| Formula | Space group | System | Functional | Remark | Result |
|---|---|---|---|---|---|
| hexagonal lanthanum oxide | P-3m1 | magnesium substituting for lanthanum, in the growth that favours it most | r2SCAN with HSE06 band edges | further charges may be stable | defect formation energy ΔHD,q (q = +1, EF = EV) 0.89 eV; defect formation energy ΔHD,q (q = -1, EF = EV) 3.29 eV |
| BeCdP4Si2 | I-4 | silicon vacancy defect, site 2b at 0 0 0.5 | HSE06 | further charges may be stable | (2+/0) defect level above the top of the valence band 0.38 eV; (2+/0) defect level below the bottom of the conduction band 1.68 eV |
| Sr(GdxY1−x)2O4 (x = 0.625) | Pnma | disordered solid solution | r2SCAN | - | energy of mixing 1.1 meV atom⁻¹; interaction parameter Ω 0.016 eV per shared site; net spin magnetic moment per atom 0.00 Bohr magnetons per atom; D_calc 6.59 g/cm3; relative volume of mixing ΔV_mix/V_Vegard 0.0 % |
| LaVxPd1−xO3 (x = 0.75) | P2_1/c | disordered solid solution | r2SCAN+U | - | energy of mixing 0.3 meV atom⁻¹; interaction parameter Ω 0.007 eV per shared site; D_calc 6.68 g/cm3; relative volume of mixing ΔV_mix/V_Vegard 1.2 % |
| Lu2SiO5 (LSO) | P2_1/c | (100) slab, O-terminated, with LuO beneath, from the bulk band edges | r2SCAN | - | ionization potential 6.45 eV |
| Mo0.111W0.889Se2 | P63/mmc | random alloy | r2SCAN+rVV10 | - | energy of mixing -0.5 meV atom⁻¹; interaction parameter Ω -0.016 eV per shared site; D_calc 8.90 g/cm3; relative volume of mixing ΔV_mix/V_Vegard 0.0 % |
| Al4BaS7 | Pmn2_1 | silicon substituting for aluminum, site 4b at 0.12 0.67 0.4 | DD-RSH-CAM | - | (+/-) defect level above the top of the valence band 3.66 eV; (+/-) defect level below the bottom of the conduction band 1.26 eV |
| Aurivillius-phase Bi2O9W2 | Pbcn | hydrogen interstitial, in the growth that favours it most | r2SCAN with HSE06 band edges | - | defect formation energy ΔHD,q (q = +1, EF = EV) -1.91 eV; defect formation energy ΔHD,q (q = -1, EF = EV) 4.66 eV |
| (10-11)-oriented As2Ru3Ti2 surface | R3m | terminated by half a plane of As, with Ti beneath, from the bulk band edges | HSE06 | - | EA 2.86 eV |
| ordered Mg0.125Cd0.875Te | F-43m | lithium substituting for cadmium, site 24g at 0.0 0.25 0.25 | r2SCAN+rVV10 with HSE06 band edges | - | acceptor ionization energy (0/-) 0.09 eV; (0/-) defect level below the bottom of the conduction band 1.67 eV |
| Heusler Ru2MnSi | Fm-3m | (100) surface, ending in MnSi over 2 Ru and, on the other side, ending in 2 Ru over MnSi | r2SCAN | - | average surface formation energy 2.81 J/m²; mean surface stress (fxx + fyy)/2 (tension positive) 2.0 N/m |
| BeSe4Zn3 | P-43m | fluorine substituting for selenium | r2SCAN with HSE06 band edges | - | (+/-) defect level above the top of the valence band 1.88 eV; (+/-) defect level below the bottom of the conduction band 1.11 eV |